When C at the asymmetric 33.6° grain boundary (-2 -13 5)/(-3 -3 2) (Σ33) in bcc Mo (lowest arrangement found, 2.86 solute atoms per nm²) is calculated with r²SCAN (remark: a lower structure may exist), the minimum C–Mo separation is 2.04 Å, the average net Bader charge per C solute atom is -1.56 e and the mean Voronoi volume of the carbon solutes is 9.9 Å^3.